Calculated properties

formula & case & functional & remark & log10(δD_s / cm³ s⁻¹) at 100 °C across [$\bar{1}$10], stoichiometric crystal & log10(δD_s / cm³ s⁻¹) at 300 °C across [$\bar{1}$10], stoichiometric crystal & log10(δD_s / cm³ s⁻¹) at 400 °C across [$\bar{1}$10], stoichiometric crystal \\
\hline
Ni adatom on Ni/Si-terminated fluorite NiSi2(331) & without reconstruction, thermodynamically most stable termination & PBEsol + transition-state theory with r²SCAN vibrations & the same calculation in r2SCAN missed its lab check on pure metals' adatoms; which defect holds an off-stoichiometry is unsure; a lower path may exist; this ideal face wouldn't be stable in equilibrium & -53.6 & -37.6 & -33.2 \\